Computed values

Crystal; Symmetry; System; Theory; Remark; Result
Ti₂Pt₂GeSi; R3m, no. 160; (0001)-plane biaxial strain: +1.6%; PW91; doubtful: it includes the strain energy of another functional's geometry; elastic strain energy 8.037 meV/atom
Li2HfWO6; C2; +0.8% uniaxial strain along [001]; CHGNet 0.3.0 (machine-learned potential); -; "elastic strain energy 0.191 meV/atom; uniaxial stress σ (positive in tension) 0.610 GPa"